First-principles data

* Na6 O6 Po1 (R-3, #148): r2SCAN meta-GGA calculated bandgap 1.74 eV
* Li2 O4 S1 (Cmcm, #63): HSE06 hybrid DFT calculated bandgap 8.31 eV
* Mg3CoCl8 (R-3m): HSE06 hybrid DFT calculated bandgap 4.41 eV
* Cs4PbO4 (P21/c): r2SCAN+rVV10 calculated bandgap 2.41 eV
* Co3IrPt4 (Pmma): HSE06 hybrid DFT calculated bandgap 0.00 eV
* Cl6 Na2 Tl1 U1 (R3, #146): HSE06 hybrid DFT calculated bandgap 3.13 eV
* kyawthuite (BiSbO4): r2SCAN meta-GGA calculated bandgap 2.94 eV
* Cd1 O7 V3 (Pnma, #62): HSE06 hybrid DFT calculated bandgap 3.42 eV
* Br2 Cl2 K1 Nb1 O1 (C2, #5): HSE06 hybrid DFT calculated bandgap 2.97 eV
* Ge2 La2 Mn2 N1 (C2/m, #12): r2SCAN meta-GGA calculated bandgap 0.00 eV
* Br2 F1 K1 (P4/mmm, #123): HSE06 hybrid DFT calculated bandgap 2.47 eV
* K1 O12 P3 Zr2 (R-3c, #167): HSE06 hybrid DFT calculated bandgap 6.29 eV
* H4 Ni3 O5 (P-3m1, #164): r2SCAN+U+rVV10 calculated bandgap 3.49 eV
* B6 Co2 La1 (Immm, #71): r2SCAN meta-GGA calculated bandgap 0.00 eV
* ordered RbBr0.4Cl0.6 (C2/m, #12): HSE06 hybrid DFT calculated bandgap 5.66 eV
* Ba2 K1 N4 Re1 (P21, #4): r2SCAN meta-GGA calculated bandgap 2.99 eV
* Ba2 In2 Mg1 Sb4 (C2/m, #12): HSE06 hybrid DFT calculated bandgap 0.00 eV
* Mg1 O12 S3 Zr1 (R3c, #161): HSE06 hybrid DFT calculated bandgap 5.96 eV
* Ag1 F5 Zr1 (Immm, #71): HSE06 hybrid DFT calculated bandgap 4.96 eV
* EuAg2Te2 (P-3m1): r2SCAN+rVV10 calculated bandgap 0.24 eV
* Fe1 K1 O5 Pa1 (C2/c, #15): HSE06 hybrid DFT calculated bandgap 1.66 eV
* Ba3 C4 Co1 (C2/m, #12): r2SCAN meta-GGA calculated bandgap 0.00 eV
* Br5 Pa1 Zr1 (P21/m, #11): r2SCAN+rVV10 calculated bandgap 0.00 eV
* Co1 Cu2 F9 Rb3 (Cm, #8): r2SCAN+U calculated bandgap 0.68 eV